Simulation summary

Compound	Symmetry	Case	Theory	Remark	Vacuum work function [eV]
Mn2Ge	-	(10-10) surface slab, slab thickness of about 14 Å	HSE06	doubtful	4.14
La3Ni4Ga2	C2/m	(010)-oriented surface, 6.3 Å thick film	r2SCAN	-	2.88
AgAl5	P-3m1	(10-10) surface, 9.9 Å film	mBEEF	-	4.26
Co2Si3	-	(0001) film, about 9 Å thick, with Al for the outermost Si	HSE06	doubtful	3.99
Y3ZnGa2	P4/mmm	(110)-oriented surface, 9.9 Å thick film	r2SCAN	-	3.59
Sc3Mo4	I4/mmm	(101) surface, 9.4 Å film	HSE06	-	3.49
Sr2ZnGa2	C2/m	(010) surface, 7.1 Å film	PBEsol	-	3.33
Ta5Rh4Pt	P4/mmm	(101)-oriented surface, 5.6 Å thick film	r2SCAN	-	4.25
MnAl5	P-62m	(10-10) surface, 4.0 Å film	HSE06	doubtful	4.05
Sc5ZrIn4	P4/mmm	(101) surface, 9.7 Å film	HSE06	-	3.50
Hf2VS4Te2	-	Va_S^{×} center (next to 1 Hf and 2 V) in a sheet, 27-site supercell	HSE06	-	5.69
W4Pt5Cu	P4/mmm	(101)-oriented surface, 10.8 Å thick film	HSE06	-	4.78
ZrTa2N	P4/nmm	(100) surface, 9.9 Å film	HSE06	-	3.48
CuMoO4-III	-	(010)-oriented surface, 9.7 Å thick film	optB88-vdW	not the ground state; doubtful	6.85
RuNiCuAl2	I4mm	(110)-oriented surface, 8.4 Å thick film	HSE06	-	4.86
Ti2CF2	-	neutral F vacancy in a sheet, 45-atom cell	r2SCAN+D3(BJ)-ATM	doubtful	4.46